Calculated properties

- beta-Ga2O3 in C2/m, K on Ga's site, charge +1, spin 3/2, on the Ga site with 4 O at a mean 1.84 Å, about C1 symmetry, nucleus: K with 6 O at 2.22 to 3.22 Å, part of the defect, 2.22 Å from the atom with the most spin: hybrid DFT (HSE06) (remark: a lower, rearranged state exists; the sign means little, as η is near 1) e²qQ/h of ³⁹K -4.46 MHz, quadrupole asymmetry parameter 0.96